Computed values

monoclinic hafnium dioxide, Sc substituting for Hf complexed with C substituting for O, charge +2, spin 1/2, on the O site with 3 Hf at a mean 2.08 Å, about C1 symmetry, nucleus: C with 2 O at 1.37 to 1.42 Å, 2 Hf at 2.29 to 2.44 Å and 1 Sc at 2.65 Å, part of the defect and with the most spin; PBEsol on HSE06 geometries; ¹³C Fermi contact term a 61.6 MHz; dipolar ¹³C hyperfine coupling constant T (A∥ = a_iso + 2T) 51.7 MHz; net unpaired spin inside the atomic Voronoi polyhedron 0.481 electrons
alpha-cristobalite SiO₂ (101) surface, single silanol coverage 4.9 /nm², reaction O-AlEt2* + O3 → O-AlEt(CH2CH2-OOOH)* (oxidant's insertion; following O-H* + AlEt3 → O-AlEt2* + C2H6; the grafted Al is bonded to one O and one OH of the surface), 1.63 nm² cell; HSE06-D3(BJ)//r2SCAN+rVV10 (remark: not checked against measurements; a higher saddle may lie on the way; a lower path may exist; a spin crossing wasn't calculated; a structure isn't fully relaxed; an electron probably moves on adsorption; its electronic state is in doubt; one determinant describes ozone poorly; the surface has already gained unpaired spins); Ea from the adsorbed state 0.94 eV